First-principles data

DFT (r2SCAN) run on (0 1 0) RbGeF2Cl surface (space group No. 11), 15.0 Å thick layer finished: CBM depth below vacuum = 2.2 eV
DFT (r2SCAN) run on (0 0 1) CuGaOS surface (space group No. 14), 14.7 Å thick layer finished: CBM depth below vacuum = 4.0 eV